DFT results

TiO2 with a rutile-type crystal structure, (100) film at +2% biaxial strain, space group Pnn2, the ideal rutile cell's axes, single domain at 0 K and fixed strain by DFT (PBEsol) (remark: the same calculation in r2SCAN+rVV10 missed its lab check; functionals disagree on how polar it is; the cell is polar, so this may be a frozen ferroelectric's response; undoped rutile TiO2 comes out much too soft) → permittivity between fields of ±1 MV/cm (normal to the film) 172, polarization induced by 1 MV/cm (normal to the film) 15.13 μC/cm², energy density stored at 1 MV/cm (normal to the film) 8.21 J/cm³
superlattice built from repeated rutile TiO2/GeO2 (100) bilayers, 1 and 1 cation planes in turn, stress-free, space group Cmmm, the ideal rutile cell's axes, single domain at 0 K and fixed strain by DFT-LDA (remark: the same calculation in r2SCAN+rVV10 missed its lab check; undoped rutile TiO2 comes out much too soft) → permittivity between fields of ±1 MV/cm (normal to the layers) 28.4, polarization induced by 1 MV/cm (normal to the layers) 2.43 μC/cm², energy density stored at 1 MV/cm (normal to the layers) 1.21 J/cm³